Q: What does HSE06 hybrid DFT give for a Te-on-S substitution (site 4 of 4) in Pb6MgS7 (space group P-1) (1 in every 14 substituted) (remark: doubtful: it includes the strain energy of another functional's geometry)?
A: The substitution energy is 0.66 eV.